| Crystal | Method | Formation energy [eV/atom] | experiment |
|---|---|---|---|
| SiS2-type beryllium bromide | r2SCAN+rVV10 | -1.14 | formation enthalpy = -353.5 kJ/mol, or -1.221 eV/atom (298.15 K) |